Simulation summary

Pnma PrScO3(101) on Cmcm AgCuS(110), fit 2 was studied in r2SCAN+rVV10 with HSE06 band edges (remark: 4f levels left out), where its valence band offset of PrScO₃ with respect to AgCuS equals -1.80 eV and its conduction band offset of PrScO₃ with respect to AgCuS equals 3.13 eV.